First-principles data

orthorhombic ordered Sc0.6In0.4N in Immm, No. 71 was studied in PET-OMAD-S (machine-learned potential), where its VRH shear modulus G equals 113.6 GPa, its E_Hill equals 283.9 GPa, its Poisson's ratio (Voigt–Reuss–Hill average) equals 0.249, its longitudinal sound velocity v_l (polycrystalline) equals 7.433 km s⁻¹, its v_t (polycrystal) equals 4.294 km s⁻¹ and its θ_D^el equals 624.9 K.

Within SevenNet-l3i5 (machine-learned potential), rhombohedral Zn2TiGeO6 in R3, No. 146 is found to have a VRH shear modulus G of 77.96 GPa, an E_Hill of 204.1 GPa, a Γ-point frequency of the computational cell's topmost phonon branch of 712.7 1/cm, an enthalpy of mixing ΔH_mix from the R3c end members ZnTiO3 and ZnGeO3 of -6.464 meV per atom, a Poisson's ratio (Voigt–Reuss–Hill average) of 0.309 and a longitudinal sound velocity v_l (polycrystalline) of 7.086 km s⁻¹.

Within PET-OMat-S (machine-learned potential), tetragonal BaAuP in I41md, No. 109 is found to have a VRH shear modulus G of 28.55 GPa, an E_Hill of 74.14 GPa, an elastic constant C11 of 95.46 GPa, an elastic constant C12 of 39.40 GPa, an elastic constant C13 of 40.64 GPa and an elastic constant C33 of 123.7 GPa.

tetragonal RuGa2 in P4/mmm, No. 123 was studied in PET-OMat-S (machine-learned potential), where its VRH shear modulus G equals 63.58 GPa, its E_Hill equals 161.7 GPa, its Γ-point frequency of the computational cell's topmost phonon branch equals 304.4 1/cm, its Poisson's ratio (Voigt–Reuss–Hill average) equals 0.272, its longitudinal sound velocity v_l (polycrystalline) equals 5.127 km s⁻¹ and its v_t (polycrystal) equals 2.870 km s⁻¹.